First-principles data

When the recoil ejection of GeF from the surface of (100) germanium substrate, originally bare with buckled dimers in a p(2×2) pattern, that has taken up 9.4 × 10¹⁴ F atoms cm⁻² (GeF kicked collectively along the outward normal, 2 Ge–Ge + 2 Ge–F bonds to the surface, Ge depth 1.73 Å below the top atom, cell area 1.28 nm², 0 K) is calculated with DFT-r2SCAN, the mean Ge-Ge anchoring bond length, pre-kick is 2.42 angstrom, the mean Ge-F bond length between it and the substrate before the kick is 2.00 angstrom, the Ge-F bond length within the group before the kick is 1.73 angstrom, the Σq_Bader of the group before the kick is 0.66 e and the average Bader charge on the bonded F neighbours prior to recoil is -0.77 e.